Within r²SCAN, VFeSb (vanadium iron antimonide) (P3̄m1) is found to have a n(V 3d) per atom summed over filled states of 4.0, a centroid of the occupied V 3d PDOS (E_F = 0) of -1.83 eV, a n(Fe 3d) per atom summed over filled states of 6.9, a centroid of the occupied Fe 3d PDOS (E_F = 0) of -2.55 eV, a n(Sb 5s) per atom summed over filled states of 1.6 and a centroid of the occupied Sb 5s PDOS (E_F = 0) of -10.81 eV.

TiGeO₄ (P2₁/c) was studied in r²SCAN + spin-orbit coupling, where its intrinsic S at T = 900 K along the principal axis with the second-largest σ equals 387 μV K⁻¹ and its intrinsic S at T = 900 K along the principal axis with the smallest σ equals 442 μV K⁻¹.

Within r²SCAN, intermetallic Ti₄CrAl₃ (P4/mmm) is found to have a mean spins by Hirshfeld partitioning (Cr) of 0.83 μB.

ZrNb3Fe8 (R3m) was studied in r²SCAN + spin-orbit coupling, where its orbital contribution to the Zr magnetic moment with spins oriented along the c axis equals -0.015 Bohr magnetons and its Zr orbital moment for magnetization along the a axis equals -0.015 Bohr magnetons.

Vanadium at the Be position in chalcopyrite beryllium silicon nitride (at the allowed chemical potentials that minimize its formation energy) was studied in r²SCAN with HSE06 band edges, where its formation energy at the VBM for charge state +1 equals -0.69 eV.

Within r²SCAN, intermetallic Ni₂Rh₃Pt (C2/m) is found to have a principal EFG component V_zz at the Pt site of 4.45 ×10²¹ V/m² and a (V_xx − V_yy)/V_zz at the Pt site of 0.66.

MnAsF₂ (P2₁/m) was studied in r²SCAN+U+rVV10, where its electron effective mass m* equals 0.51 m0.

Ni2IrSe4 (Imma) was studied in r²SCAN + spin-orbit coupling, where its Ir orbital moment for magnetization along the a axis equals 0.020 Bohr magnetons and its orbital contribution to the Ir magnetic moment with spins oriented along the c axis equals 0.014 Bohr magnetons.